First-principles data

- N3TaW2 in P-62m, (10-10) facet, t_film = 12.9 Å: GGA-PBE workfunction 4.6 eV
- CdIrO3 in Cmcm: DFT-LDA mean density of states in a window of roughly ±0.4 eV centred on E_F 0.616 states/eV per atom, max. atomic spin moment m_s 0.000 μB
- CuPt-ordered InAlP2 in R3m, (11-20) surface, 8.1 Å film: HSE ionization potential 6.0 eV
- ordered Hg0.5Zn0.5Se0.5Te0.25S0.25 in R3m: r2SCAN+D3(BJ) (remark: doubtful: the cell and its end members may not have kept one structure) HgZnSeTe–HgZnSeS mixing energy (R3m endmembers as reference) 20.05 meV/atom
- HfS3SeSn in C2/m: GGA-PBEsol (remark: doubtful: it includes the strain energy of another functional's geometry) formation energy from the elements -0.9 eV/atom
- MoNbRu6 in P4/mmm, neutral niobium monovacancy, +2% biaxial strain in the (001) plane, 32-atom supercell: DFT-LDA mean density of states in a window of roughly ±0.4 eV centred on E_F 1.198 states/eV per atom
- Ag4Li3Mg in Im-3m: PET-OMat-S (machine-learned potential) formation energy from the elements -0.2 eV/atom
- SiGe in Imm2, (010) surface, 7.9 Å film, hydrogen-capped: HSE06@PBE E_vac − E_CBM 3.1 eV
- PdSe2 (palladium diselenide) in Pa-3, (001) facet, t_film = 12.2 Å: RPBE mean density of states in a window of roughly ±0.2 eV centred on E_F 0.454 states/eV per atom
- zinc-blende ZnSe in F-43m, (110) surface, 15.9 Å film: GGA-PBE ionization potential 5.9 eV; vs measured: ionisation energy 6.82 eV ((110) face, photothreshold)
- In2GaN2As in P3m1, (11-20) surface, 3.6 Å film: GGA-PBEsol computed minimum direct energy gap 1.522 eV
- CGe3 in P3m1, neutral germanium monovacancy (site 6 of 6), Ge-rich limit, 32-atom supercell: GGA-PBE (remark: doubtful: a label or description may not fit the structure that was computed) energy of formation -0.2 eV